Simulation summary

| crystal | system | theory | smallest of the three sulfur vibration frequencies in the rigid-lattice approximation [cm-1] | wavenumber ν̃ of the second highest of three localised sulfur vibrations in a static lattice [cm-1] | frequency ν of the stiffest of the three localized S modes with the host held fixed [cm-1] |
|---|---|---|---|---|---|
| atomic S on the FM Ni(111) surface | 2.1 × 10¹⁴ S atoms/cm², lowest-energy position | rev-vdW-DF2 | 209 | 216 | 349 |